| Compound | Case | Functional | Remark | Result |
|---|---|---|---|---|
| gallium zinc oxide (amorphous, 1 Ga per 5 Zn) | Zn atom (bonded to 5 O; 3.24 Å from the defect) at interstitial H (charge -1; as a hydroxyl; nearest metals Zn at 2.4 Å, Zn at 2.6 Å, Zn at 2.7 Å, Zn at 2.7 Å and Zn at 2.7 Å) | LAK on r2SCAN geometries | such values missed their lab check; a learned potential made the glass; metals trap two of the electrons, and in HSE06 such forms are almost never as stable as charge +1; includes a lasting rearrangement of the glass | nuclear quadrupole coupling constant C_Q of ⁶⁷Zn -21.9 MHz |
| amorphous In-Zn oxide (In:Zn = 1:2) | Zn atom (bonded to 4 O and 1 H; to 4 O without the defect; 1.70 Å from the defect) at an O vacancy holding one H (charge -1; as H on metal; the missing O was bonded to 4 Zn; nearest metals Zn at 1.6 Å, Zn at 1.6 Å, Zn at 1.8 Å, Zn at 2.1 Å and Zn at 3.3 Å) | r²SCAN | such values missed their lab check; a learned potential made the glass; it may ionize in a larger cell; metals trap two of the electrons, and in HSE06 such forms are almost never as stable as charge +1 | nuclear quadrupole coupling constant C_Q of ⁶⁷Zn 20.3 MHz; EFG tensor asymmetry 0.31 |
| amorphous In-Zn oxide (In:Zn = 5:1) | Zn atom (bonded to 4 O; 2.97 Å from the defect) at an O vacancy with one H 2.8 Å away (charge -1; as H on metal; the missing O was bonded to 2 In and 1 Zn; the metals nearest to the vacant site are In at 1.8 Å, Zn at 1.9 Å, In at 2.5 Å, Zn at 2.7 Å and In at 3.6 Å) | LAK on r2SCAN geometries | such values missed their lab check; a learned potential made the glass; it may ionize in a larger cell; metals trap two of the electrons, and in HSE06 such forms are almost never as stable as charge +1 | nuclear quadrupole coupling constant C_Q of ⁶⁷Zn 19.3 MHz |
| gallium zinc oxide (amorphous, 1 Ga per 2 Zn) | Zn atom (bonded to 4 O; 3.62 Å from the defect) at an O vacancy (charge +2; the missing O was bonded to 3 Zn; nearest metals Zn at 2.1 Å, Zn at 2.7 Å, Zn at 2.7 Å, Ga at 3.2 Å and Zn at 3.3 Å) | HSE06 on r2SCAN geometries | such values missed their lab check; a learned potential made the glass; includes a lasting rearrangement of the glass | nuclear quadrupole coupling constant C_Q of ⁶⁷Zn 25.4 MHz |
| indium zinc oxide (amorphous, 1 In per 5 Zn) | Zn atom (with a share of the trapped electrons; neighbours O at 1.97, 1.99 and 2.07 Å; nearest metal Zn at 2.51 Å; 1.59 Å from the defect) at an O vacancy (charge 0; the missing O was bonded to 4 Zn; nearest metals Zn at 1.6 Å, Zn at 1.8 Å, Zn at 1.8 Å, Zn at 2.2 Å and Zn at 2.7 Å) | LAK on r2SCAN geometries | such values missed their lab check; a learned potential made the glass; it may ionize in a larger cell | nuclear quadrupole coupling constant C_Q of ⁶⁷Zn -21.5 MHz; EFG tensor asymmetry 0.53 |
| amorphous In-Ga-Zn oxide (In:Ga:Zn = 1:1:4) | Zn atom (bonded to 4 O; 3.08 Å from the defect) at interstitial H (charge -1; as H on metal; nearest metals Zn at 1.6 Å, Zn at 1.7 Å, In at 2.9 Å, In at 2.9 Å and Zn at 3.0 Å) | LAK on r2SCAN geometries | such values missed their lab check; a learned potential made the glass; usually not the lowest form at this charge | nuclear quadrupole coupling constant C_Q of ⁶⁷Zn -10.7 MHz |
| amorphous In-Ga-Zn oxide (In:Ga:Zn = 5:1:3) | Zn atom (bonded to 3 O and 1 H; to 4 O without the defect; 1.74 Å from the defect) at an O vacancy holding one H (charge +1; as H on metal; the missing O was bonded to 1 In, 1 Ga and 1 Zn; nearest metals Ga at 1.7 Å, Zn at 1.8 Å, In at 2.3 Å, Zn at 3.4 Å and In at 3.5 Å) | r²SCAN | such values missed their lab check; a learned potential made the glass; the sign means little, as η is near 1 | nuclear quadrupole coupling constant C_Q of ⁶⁷Zn -20.3 MHz; EFG tensor asymmetry 0.93 |
| amorphous In-Ga-Zn oxide (In:Ga:Zn = 1:4:1) | Zn atom (neighbours O at 1.91, 1.97 and 2.01 Å; H at 1.71 Å; nearest metal Zn at 2.71 Å; 1.71 Å from the defect) at an O vacancy holding one H (charge +1; as H on metal; the missing O was bonded to 1 In, 1 Ga and 2 Zn; nearest metals Zn at 1.9 Å, Zn at 1.9 Å, In at 2.2 Å, Ga at 2.5 Å and Ga at 3.6 Å) | LAK on r2SCAN geometries | such values missed their lab check; a learned potential made the glass; the sign means little, as η is near 1 | nuclear quadrupole coupling constant C_Q of ⁶⁷Zn -17.4 MHz; EFG tensor asymmetry 0.90 |
| amorphous phase of In-Ga-Zn-O with 1:3:2 cation stoichiometry | Zn atom (bonded to 4 O; 3.67 Å from the defect) at interstitial H (charge -1; as H on metal; nearest metals Zn at 1.7 Å, Zn at 1.7 Å, Ga at 2.6 Å, Ga at 3.0 Å and Zn at 3.6 Å) | HSE06 on r2SCAN geometries | such values missed their lab check; a learned potential made the glass; usually not the lowest form at this charge | nuclear quadrupole coupling constant C_Q of ⁶⁷Zn 25.0 MHz |
| amorphous-phase InGaZnO4 | Zn atom (bonded to 5 O; 2.72 Å from the defect) at an O vacancy holding one H (charge -1; as H on metal; the missing O was bonded to 2 In and 1 Zn; nearest metals In at 1.8 Å, In at 1.9 Å, Zn at 2.2 Å, Ga at 2.8 Å and Ga at 3.0 Å) | HSE06 on r2SCAN geometries | such values missed their lab check; a learned potential made the glass; the structure isn't a minimum in HSE06; it may ionize in a larger cell; metals trap two of the electrons, and in HSE06 such forms are almost never as stable as charge +1 | nuclear quadrupole coupling constant C_Q of ⁶⁷Zn 12.2 MHz |
| amorphous phase of In-Ga-Zn-O with 2:1:2 cation stoichiometry | Zn atom (bonded to 4 O; 3.25 Å from the defect) at an O vacancy with one H 2.3 Å away (charge -1; as H on metal; the missing O was bonded to 2 In and 1 Zn; the metals nearest to the vacant site are In at 1.6 Å, In at 1.8 Å, Zn at 2.3 Å, Zn at 2.8 Å and Zn at 3.3 Å) | HSE06 on r2SCAN geometries | such values missed their lab check; a learned potential made the glass; metals trap two of the electrons, and in HSE06 such forms are almost never as stable as charge +1; the sign means little, as η is near 1 | nuclear quadrupole coupling constant C_Q of ⁶⁷Zn -20.0 MHz |
| amorphous In-Ga-Zn oxide (In:Ga:Zn = 2:1:3) | Zn atom (bonded to 4 O; 3.03 Å from the defect) at interstitial H (charge +1; as a hydroxyl; nearest metals In at 2.5 Å, In at 2.6 Å, Ga at 2.6 Å, Zn at 2.7 Å and In at 2.7 Å) | r²SCAN | such values missed their lab check; a learned potential made the glass | nuclear quadrupole coupling constant C_Q of ⁶⁷Zn 19.9 MHz; EFG tensor asymmetry 0.52 |
| amorphous In-Ga-Zn oxide (In:Ga:Zn = 3:2:1) | Zn atom (bonded to 4 O; 3.60 Å from the defect) at an O vacancy (charge 0; the missing O was bonded to 1 In, 1 Ga and 1 Zn; nearest metals Zn at 1.5 Å, Ga at 1.7 Å, In at 2.5 Å, In at 3.1 Å and Ga at 3.4 Å) | r²SCAN | such values missed their lab check; a learned potential made the glass | nuclear quadrupole coupling constant C_Q of ⁶⁷Zn 24.1 MHz; EFG tensor asymmetry 0.50 |
| amorphous phase of In-Ga-Zn-O with 1:3:6 cation stoichiometry | Zn atom (bonded to 4 O at 1.97 to 2.09 Å), quenched structure 7, no defects | HSE06 on r2SCAN geometries | such values missed their lab check; a learned potential made the glass | nuclear quadrupole coupling constant C_Q of ⁶⁷Zn 23.9 MHz |
| gallium zinc oxide (amorphous, 2 Ga per 1 Zn) | Zn atom (bonded to 4 O; 3.14 Å from the defect) at interstitial H (charge -1; as H on metal; nearest metals Ga at 1.5 Å, Ga at 2.6 Å, Ga at 2.8 Å, Ga at 3.1 Å and Zn at 3.1 Å) | LAK on r2SCAN geometries | such values missed their lab check; a learned potential made the glass; usually not the lowest form at this charge; includes a lasting rearrangement of the glass; the sign means little, as η is near 1 | nuclear quadrupole coupling constant C_Q of ⁶⁷Zn -16.0 MHz |
| amorphous In-Zn oxide (In:Zn = 1:3) | Zn atom (bonded to 5 O; to 4 O without the defect; 3.92 Å from the defect) at an O vacancy with one H 2.4 Å away (charge -1; as H on metal; the missing O was bonded to 1 In and 3 Zn; the metals nearest to the vacant site are In at 1.7 Å, Zn at 1.8 Å, Zn at 2.0 Å, Zn at 2.3 Å and In at 3.3 Å) | r²SCAN | such values missed their lab check; a learned potential made the glass; it may ionize in a larger cell; metals trap two of the electrons, and in HSE06 such forms are almost never as stable as charge +1 | nuclear quadrupole coupling constant C_Q of ⁶⁷Zn -21.1 MHz; EFG tensor asymmetry 0.69 |
| amorphous Ga-Zn oxide (Ga:Zn = 1:1) | Zn atom (neighbours O at 1.84, 1.86 and 2.05 Å; nearest metal Zn at 2.67 Å; 2.53 Å from the defect) at an O vacancy (charge +2; the missing O was bonded to 2 Ga and 1 Zn; nearest metals Ga at 2.0 Å, Ga at 2.1 Å, Zn at 2.5 Å, Ga at 3.3 Å and Ga at 3.4 Å) | r²SCAN | such values missed their lab check; a learned potential made the glass; the sign means little, as η is near 1 | nuclear quadrupole coupling constant C_Q of ⁶⁷Zn 47.5 MHz; EFG tensor asymmetry 0.94 |
| gallium zinc oxide (amorphous, 5 Ga per 1 Zn) | Zn atom (bonded to 4 O at 1.90 to 2.09 Å), quenched structure 6, no defects | HSE06 on r2SCAN geometries | such values missed their lab check; a learned potential made the glass | nuclear quadrupole coupling constant C_Q of ⁶⁷Zn 19.0 MHz |
| amorphous phase of In-Ga-Zn-O with 1:2:1 cation stoichiometry | Zn atom (bonded to 4 O at 1.94 to 2.02 Å), quenched structure 8, no defects | HSE06 on r2SCAN geometries | such values missed their lab check; a learned potential made the glass | nuclear quadrupole coupling constant C_Q of ⁶⁷Zn 15.7 MHz |
| indium zinc oxide (amorphous, 1 In per 1 Zn) | Zn atom (bonded to 4 O; 2.75 Å from the defect) at an O vacancy holding two H (charge +2; as one H on metal and a hydroxyl; the missing O was bonded to 3 In; nearest metals In at 1.9 Å, In at 2.3 Å, In at 2.7 Å, Zn at 3.3 Å and Zn at 3.4 Å) | HSE06 on r2SCAN geometries | such values missed their lab check; a learned potential made the glass; includes a lasting rearrangement of the glass | nuclear quadrupole coupling constant C_Q of ⁶⁷Zn 24.2 MHz |
| amorphous phase of In-Ga-Zn-O with 3:1:1 cation stoichiometry | Zn atom (bonded to 3 O and 1 H; to 4 O without the defect; 1.82 Å from the defect) at an O vacancy holding one H (charge +1; as H on metal; the missing O was bonded to 2 In and 2 Zn; nearest metals Zn at 1.9 Å, Zn at 1.9 Å, In at 2.1 Å, In at 2.5 Å and Zn at 3.7 Å) | r²SCAN | such values missed their lab check; a learned potential made the glass | nuclear quadrupole coupling constant C_Q of ⁶⁷Zn 28.9 MHz; EFG tensor asymmetry 0.18 |
| amorphous In-Ga-Zn oxide (In:Ga:Zn = 5:1:6) | Zn atom (bonded to 4 O; 2.79 Å from the defect) at an O vacancy with one H 2.7 Å away (charge -1; as H on metal; the missing O was bonded to 2 In and 2 Zn; the metals nearest to the vacant site are In at 1.7 Å, Zn at 1.9 Å, In at 2.0 Å, Zn at 2.7 Å and Ga at 3.6 Å) | r²SCAN | such values missed their lab check; a learned potential made the glass; it may ionize in a larger cell; metals trap two of the electrons, and in HSE06 such forms are almost never as stable as charge +1 | nuclear quadrupole coupling constant C_Q of ⁶⁷Zn -25.3 MHz; EFG tensor asymmetry 0.56 |
| indium zinc oxide (amorphous, 2 In per 1 Zn) | Zn atom (bonded to 4 O; 3.20 Å from the defect) at interstitial H (charge +1; as a hydroxyl; nearest metals In at 2.6 Å, Zn at 2.6 Å, In at 2.7 Å, In at 2.7 Å and In at 3.0 Å) | r²SCAN | such values missed their lab check; a learned potential made the glass; includes a lasting rearrangement of the glass | nuclear quadrupole coupling constant C_Q of ⁶⁷Zn 18.9 MHz; EFG tensor asymmetry 0.81 |
| amorphous phase of In-Ga-Zn-O with 1:1:2 cation stoichiometry | Zn atom (neighbours O at 1.90, 1.94 and 2.05 Å; H at 1.68 Å; nearest metal Zn at 2.74 Å; 1.68 Å from the defect) at an O vacancy holding two H (charge +2; as one H on metal and a hydroxyl; the missing O was bonded to 1 In, 1 Ga and 2 Zn; nearest metals Zn at 2.0 Å, Zn at 2.0 Å, In at 2.2 Å, Ga at 2.4 Å and Zn at 3.4 Å) | r²SCAN | such values missed their lab check; a learned potential made the glass | nuclear quadrupole coupling constant C_Q of ⁶⁷Zn 19.7 MHz; EFG tensor asymmetry 0.50 |